DFT results

Compound & Space group & System & Functional & Result \\
\hline
InNbO3 & R-3, No. 148 & - & DFT-HSE06 & ion-clamped dielectric constant 4.57; min. optical phonon freq. (Γ point) 50 cm⁻¹; highest zone-centre phonon wavenumber with the longitudinal-optical (LO) correction 799 cm⁻¹ \\
As2NiSr(0 0 1) surface & Cmcm, No. 63 & spin-restricted & r2SCAN+rVV10 & surface energy per unit area 0.84 J m⁻² \\